| Crystal | Space group | System | Method | Result |
|---|---|---|---|---|
| SiGe | Ama2 | +1.6% uniaxial strain along [100], other dimensions held | Tersoff (force field) | total energy per atom referenced to zero strain 2.814 meV/atom; uniaxial stress (tension positive) 2.636 GPa |
| Al$_{2}$ZnP$_{2}$I$_{2}$ | C2 | +1% biaxial strain in the (001) plane | MACE-MPA-0 (machine-learned potential) | average volume per atom 29.9 Å3/atom |